Computed values

Calculations on Ti7InN2 (Fm-3m, cubic) with r2SCAN+SOC (remark: doubtful: it includes the strain energy of another functional's geometry) yield a ΔH_f of -0.92 eV atom⁻¹.